gaseous CoO(OH)2⁺, rearranged, cation of: dihydroxooxocobalt | ωB97M-V//ωB97X-D3(BJ) (remark: spin-contaminated) | 2S+1 (ground state) 3